Computed values

compound; method; remark; adsorption energy vs. the gas-phase atom in the incorporated or restructured geometry [eV]
a single Cu adatom at an A step (with a square microfacet), with Sb in every second site of its edge, of Cu(111); r²SCAN+rVV10; "this method missed its lab check on metal adatoms; the added element's arrangement is assumed; one such structure, met by chance"; -3.942